monoclinic Br4 Mg1 Pb1 (No. 10), atomically thin sheet, 1L nanosheet by rVV10 -> formation energy per atom -1.38 eV per atom
BiSb2GaTe6 (P1), neutral Sb vacancy (site 1 of 2), 30-atom cell, from the pure elements by r²SCAN+rVV10 (remark: doubtful: it includes the strain energy of another functional's geometry) -> formation energy E_f 1.23 eV
Cd4Hg2Se3Te3 (P3m1), Au substituting for Hg (next to 1 Se and 3 Te), 1 in 6 by OFR2 (remark: doubtful: it includes the strain energy of another functional's geometry) -> ΔE_sub 0.63 eV
monoclinic Co2 Fe6 Mn6 Ni1 (No. 8) by MACE-MPA-0 (machine-learned potential) -> bulk modulus B 131 GPa